Computed values

Q: What does DFT (PBE) give for GeC₃ [P4̄m2]?
A: The lattice parameter a is 2.866 Å and the cell parameter along the c axis is 4.273 Å.

Q: What does DFT (PBE) give for the WC-type TaC(112̄0) surface [P6̄m2] (film 7.6 angstroms in thickness)?
A: The E_vac − E_F is 3.96 eV.
When TaC (Fm-3m) is measured, the work function is 3.7 eV (in vacuum, approximate).

Q: What does DFT (PBEsol) give for a neutral Ga monovacancy (V_Ga) (site 3 of 4) in Ga₃P₂As [P4̄m2] (cell size N_atoms = 24)?
A: The calculated max. energy gap near E_F is 1.075 eV and the calculated electronic gap between occupied and empty levels is 0.000 eV.

Q: What does hybrid DFT (HSE06) give for the AlBN₂(112̄0) surface [P3m1] (film 8.6 angstroms in thickness)?
A: The ionisation energy is 5.82 eV.

Task: estimate the DFT (PBEsol) result for Ge on the Ga site (Ge_Ga) in gallium aluminum oxide GaAlO₃ [R32] (12.5% Ge doping).
Answer: lattice parameter a 4.915 Å, cell parameter along the c axis 13.27 Å, average distance from the dopant site to its 6 nearest neighbors 2.072 Å and atomic volume change ΔΩ/Ω_0 1.182 %

Task: estimate the DFT (PBEsol) result for the (110) face of tin platinum sulfide SnPtS₄ [Imma] (film 10.2 angstroms in thickness).
Answer: ionisation energy 5.84 eV

Task: estimate the DFT (r2SCAN) result for a neutral N monovacancy (V_N) (next to 1 Hf, 3 Nb and 2 Ta) in hafnium tantalum niobium nitride HfTaNb₄N₆ [Pm] (cell size N_atoms = 24).
Answer: average outward breathing displacement of the defect's nearest neighbours 0.006 Å and maximum host-atom displacement Δr_max 0.042 Å

Q: What does DFT (PBEsol) give for In on the Hg site (In_Hg) in cadmium mercury zinc telluride CdHgZn₂Te₄ [I4̄] (1/4 substitution)?
A: The lattice parameter a is 6.332 Å, the cell parameter along the c axis is 12.49 Å, the average distance from the dopant site to its 4 nearest neighbors is 2.905 Å and the atomic volume change ΔΩ/Ω_0 is 1.088 %.

Task: estimate the PET-MAD-S 1.6 (machine-learned potential) result for Ta substituting for Sc in B2 ScAl [Pm-3m] (1 in 16).
Answer: substitution energy E_sub 1.26 eV

Task: estimate the DFT (LDA) result for the (10-10) surface of In3Al3P3Sb2As [P31m] (12.6 Å film).
Answer: ionisation energy 4.82 eV

Q: What does DFT (PBEsol) give for a neutral In-on-Al antisite in InAlNSb [R3m] (28-atom cell, from the pure elements)?
A: The energy of formation is 1.24 eV.

Q: What does DFT (r2SCAN) give for the (100) surface of SrPd2As2 [I4/mmm] (4.4 Å film)?
A: The E_vac − E_F is 3.81 eV.

Task: estimate the vdW-DF-cx result for the molybdenum rhenium sulfide MoReS₄ [Cm].
Answer: E_f -0.80 eV atom⁻¹

Task: estimate the r2SCAN+D3(BJ) result for a neutral P vacancy in In4N2PSb [P1] (32-atom cell, from the pure elements) (remark: doubtful: it includes the strain energy of another functional's geometry).
Answer: energy of formation 0.10 eV

Q: What does DFT (r2SCAN) give for InGaTe2 [R-3m]?
A: The calculated electronic band gap is 0.00 eV.

Q: What does RPBE give for the TaSiC₂(112̄0) surface [P6₃mc] (film 6.4 angstroms in thickness)?
A: The E_vac − E_F is 3.83 eV.